Computed values

* Co4NiSi10 [R-3m, rhombohedral], under biaxial strain of +2% in the (0001) plane: DFT-PBEsol N(E) within ~0.4 eV of E_F 0.296 states/eV per atom, ΔE vs. the undeformed cell 10.86 meV per atom, mean in-plane stress (negative in compression) 6.872 GPa
* In7GaP4As4 [Pmm2]: PET-MAD-S 1.6 (machine-learned potential) bulk elastic modulus 61 GPa